DFT results

Lu3Y5O12 (P1) by r2SCAN meta-GGA (remark: without LO-TO splitting) -> highest zone-center phonon 601 cm-1
rhombohedral double perovskite La2MnNiO6, 600 K by r2SCAN+U -> lattice thermal conductivity within one 100 nm grain (a) 1.4 W/(m K), lattice thermal conductivity within one 100 nm grain (b) 1.4 W/(m K), lattice thermal conductivity within one 100 nm grain (c) 1.5 W/(m K)
cubic Ba2BiFeO6 (Fm-3m), 600 K by r2SCAN+U -> cubic forces at classical thermal displacements percent of harmonic 26, four phonon percent of heat carrying phonons scattering 16, tunnelling percent of conductivity 17
Cd2Ge2As3P (C2) by r2SCAN+rVV10 and r2SCAN (remark: signs depend on the cell's orientation) -> piezoelectric strain coefficient (d34) -0.2 pC/N, piezoelectric strain coefficient (d36) -2.3 pC/N